Calculated properties

gaseous TaI2, name: tantalum diiodide; ωB97X-D3(BJ) (remark: a ground state's spin is unsure); net Hirshfeld charge on the Ta atom: 0.24 e; per-atom I Hirshfeld charge: -0.12 e; Hirshfeld atomic spin population of tantalum: 2.94; Hirshfeld spin population on each I atom: 0.03
OH-terminated α-cristobalite SiO2(101), 4.9 single SiOH/nm², reaction O-Ta(NMe2)4* + H2O → O-Ta(NMe2)3(OH)* + HNMe2 (co-reactant's ligand exchange; following O-H* + Ta(NMe2)5 → O-Ta(NMe2)4* + HNMe2; the grafted Ta is bonded to one O of the surface), 1.63 nm² cell; transition-state theory on HSE06-D3(BJ)//r2SCAN+rVV10 (remark: r2SCAN+rVV10 missed its lab check on barriers); log10 k_ads→TS (k in s⁻¹) at 300 °C: 9.2; log10 k_ads→TS (k in s⁻¹) at 400 °C: 9.7
Si(100)-(2×1), with one OH and one H on each dimer, and every OH on the same side of the row, reaction O-H* + Hf(NEtMe)4 → O-Hf(NEtMe)3* + HNEtMe (first ligand exchange), 1.18 nm² cell; HSE06-D3(BJ)//r2SCAN+rVV10 with a ωB97M-V cluster correction (remark: not checked against measurements); energy of reaction between isolated reactants and isolated products: -1.77 eV; ΔE_rxn from the separated reactants to the adsorbed products, prior to desorption: -2.47 eV; energy cost of desorbing the gaseous product from the surface: 0.70 eV
the aqueous cleavage of the In-As bond of In(OH)2(H2O)-AsH2 (a cluster model of InAs) by HCl, 3 further explicit waters, etchant at 1 mol/L, its parts already together, a path on which the metal first binds the new group; ωB97M-V/SMD//B3LYP-D4 (remark: this method missed its lab check; includes the metal's uptake of water; the metal may hold too few waters); ΔG of the product complex vs. separated reactants (25 °C): -17.1 kJ/mol
amorphous InGaZnO4 (cooled at 270 K/ps), O atom (bonded to 1 In and 2 Ga at 1.85 to 2.11 Å), defect-free, quenched sample 8; HSE06 on r2SCAN geometries (remark: such values missed their lab check; a learned potential made the glass); ¹⁷O NMR quadrupolar coupling parameter C_Q: 5.52 MHz
gas-phase reaction MoOF3 → MoF3 + O; ωB97M(2)//PBE0-D3(BJ) (remark: not checked against measurements); molar reaction enthalpy at 298 K: 602.0 kJ/mol
homonuclear pair of neutral gallium atoms in isolation, lowest electronic state found, relative to the separate atoms; scalar-relativistic ωB97M-V (remark: not checked against measurements); interaction energy at a separation of 0.25 Å: 9829.2 eV; interaction energy at a separation of 0.3 Å: 6469.5 eV; interaction energy at a separation of 0.35 Å: 4302.4 eV; interaction energy at a separation of 0.4 Å: 2920.4 eV; interaction energy at a separation of 0.45 Å: 2062.6 eV; interaction energy at a separation of 0.5 Å: 1507.5 eV
Ag in place of one Si atom 2.7 Å below the Si-terminated IrSi(011) surface, axes b < a < c; rev-vdW-DF2; height of the silver atom over the uppermost atoms of the pristine surface: -2.44 Å; Ag displacement from the ideal lattice site: 0.24 Å; shortest d(Ag–Ir): 2.64 Å; shortest d(Ag–Si): 2.88 Å; Bader effective charge of Ag: 0.07 e; greatest distance moved by a host atom: 0.48 Å
CH2CNHCH2* → CH2CNHCH* + H* on Co(0001); optB88-vdW//rev-vdW-DF2 (remark: not checked against measurements); reaction energy E_rxn, non-interacting separate adsorbates: -0.07 eV
bare monoclinic HfO2(001), etch step PF3(g) → F (on 2 Hf) + PF2 (on 1 Hf and 1 O) (PF3 breaking its P-F bond), 1.06 nm² cell; ωB97M-V//r2SCAN+rVV10 (remark: not checked against measurements; the surface is metastable, as it has a lower form); Ea from the adsorbed state: 0.07 eV; ΔETS (relative to the separated reactants): -0.77 eV; reverse barrier: 2.50 eV; effective barrier, defined as the largest rise from any state to a later state: 0.07 eV
reaction MoO(Cp)* → MoO* + (Cp)* on Mo(321); optB88-vdW//rev-vdW-DF2 (remark: the same calculation in rev-vdW-DF2 missed its lab check); activation energy (Ea) relative to the adsorbed reactant state: 0.42 eV
additional copper atom in the amorphous MgAl2O4 matrix, charge 0, mean over cells' lowest sites; r2SCAN meta-GGA (remark: not checked against measurements; a learned potential made the glass); dissolution energy relative to bulk Cu: 2.93 eV; insertion energy relative to an isolated Cu atom: -0.97 eV
2H-WSe2 (P63/mmc) with Nb on 4.17% of the W sites (6.7×10²⁰ cm⁻³), bulk layered crystal, periodic array of neutral dopants, at the undoped r2SCAN+rVV10 lattice, no spin-orbit coupling; HSE06 on r2SCAN+rVV10 geometries (remark: not checked against measurements); Fermi level penetration into the valence band (rigid bands of the pure host, same hole density): 0.295 eV; electronic density of states at EF from the undoped band structure, held rigid with the same number of valence band holes: 5.2e+21 per eV per cm³
amorphous indium gallium zinc oxide with an atomic ratio of In:Ga:Zn = 2:1:1, O atom (bonded to 2 In and 2 Zn; 3.47 Å from the defect) at an O vacancy holding one H (charge +1; as H on metal; the missing O was bonded to 2 Ga and 1 Zn; nearest metals Ga at 1.9 Å, Zn at 1.9 Å, Ga at 2.4 Å, Ga at 2.4 Å and Ga at 3.4 Å); LAK on r2SCAN geometries (remark: such values missed their lab check; a learned potential made the glass; the sign means little, as η is near 1); ¹⁷O NMR quadrupolar coupling parameter C_Q: -1.16 MHz
[Mn(H2PO4)(H2O)5]⁺(aq), octahedral, sextet, ligand bound by 1 phosphoryl O, protonated at phosphoryl O ×2; ligand, in any protonation state: phosphate; B3LYP-D4/C-PCM with 12 explicit outer waters; mean manganese–phosphoryl oxygen bond length: 2.148 Å; mean Mn–O(aqua) distance: 2.242 Å; no. of H-bonds donated to outer H₂O: 10; H-bond count with outer waters (solute as acceptor): 6
argutite (germanium oxide), H at an interstitial site complexed with an As substitutional on Ge, in its lowest form at each charge; HSE06 hybrid DFT (remark: not checked against measurements); lowest principal elastic dipole moment at charge 0 (positive sign: defect expands the lattice): 16.4 eV; median of the three elastic dipole tensor eigenvalues for the defect with charge 0 (positive when the crystal tends to expand): 20.2 eV; P1 in the 0 charge state (elastic dipole principal values ordered P1 ≥ P2 ≥ P3, positive for dilatation of the crystal): 25.3 eV
180° polarization domain wall on (31-40) in wurtzite-structure BN, an IDB* with a kink every 3½ cells, whose step moves those kinks, at -2% biaxial strain across the polar axis; DFT (PBEsol) (remark: not checked against measurements); DW energy: 996.6 mJ/m²; domain-wall migration barrier per unit area: 478.7 mJ/m²; ΔP across the domain wall: 441.7 μC cm⁻²
wurtzite aluminium nitride, N self-interstitial complexed with the N self-interstitial, charge 0, atom: N with 4 Al at 1.79 to 1.97 Å, 2.4 Å from the defect; PBEsol ΔSCF on r2SCAN geometries (remark: such values missed their lab check); binding-energy shift of the N 1s photoemission peak from its position in the defect-free material: -0.52 eV
amorphous In-Ga oxide (In:Ga = 3:1), Ga atom (bonded to 5 O at 1.87 to 2.12 Å), defect-free, quenched sample 1; LAK on r2SCAN geometries (remark: such values missed their lab check; a learned potential made the glass); ⁷¹Ga quadrupole coupling C_Q (eQV_zz/h): -14.3 MHz
Ir(111) surface with a 1/4 ML (2×2) oxygen overlayer in fcc hollow sites, W atom (bonded to 6 F, and to O of the surface) of intact adsorbed WF6, coverage 0.98 per nm²; RPBE ΔSCF on r2SCAN+rVV10 geometries (remark: its lab check passed, but had no case like this; partly dissociated, with a bond stretched by over 18%; its calibration, in a metal, may not carry over; a bond of the surface opens; less sure for a transition metal in a compound); tungsten 4f7/2 electron binding energy below the Fermi level after calibration against a single experimental peak: 34.55 eV
an isolated pair of neutral Na and Al atoms, lowest electronic state found, spin-unrestricted; scalar-relativistic r2SCAN; spin-squared expectation value ⟨S²⟩ at 1.4 Å: 2.04; spin-squared expectation value ⟨S²⟩ at 1.5 Å: 2.04; spin-squared expectation value ⟨S²⟩ at 1.6 Å: 2.04; spin-squared expectation value ⟨S²⟩ at 1.8 Å: 2.03; spin-squared expectation value ⟨S²⟩ at 2 Å: 2.01; spin-squared expectation value ⟨S²⟩ at 2.2 Å: 2.01
stack of HfO2 (monoclinic, (010) orientation) between TiN(001) electrodes with its oxygen content raised by 3.7 atoms/nm², O atom (bonded to 1 Ti at 1.94 Å and 2 Hf at 2.02 to 2.29 Å; 5.2 Å from the defect's centre; 2.0 Å into the monoclinic HfO2(010) from the electrode's outer plane) at an O vacancy (4.3 Å into the monoclinic HfO2(010) from the electrode's outer plane) in a stack; LAK ΔSCF on r2SCAN geometries (remark: atoms' shifts narrowly missed their lab check; one small model of the interface; includes a wider rearrangement of the stack; the shift's zero is unsure by a few tenths of an eV); O 1s core-level shift relative to the mean binding energy 3 to 5.5 Å from the metal in defect-free monoclinic HfO2(010): -0.56 eV
B-for-Si substitution with extra H near the interface of a-SiO2 capping a-InGaZnO4 (model 2), 3.0 Å into the amorphous SiO2 from interface 1; r2SCAN meta-GGA (remark: one site in one model; includes a wider rearrangement of the stack; not checked against measurements); Eb(H) at EF = midgap of a-InGaZnO4 (vs. free H atom, Eb > 0 means bound): 4.67 eV; binding energy of H relative to a free H atom (positive if bound), Fermi level at the CBM of amorphous InGaZnO4: 3.91 eV
Si2N2O in Cmc21, Sn on Si's site, charge -1, spin 1/2, about C1 symmetry, nucleus: Si with 1 O at 1.61 Å and 3 N at 1.66 to 1.75 Å, 3.07 Å from the atom with the most spin; PBEsol on HSE06 geometries (remark: this charge is never the stable one); Voronoi spin population of the atom: 0.011 electrons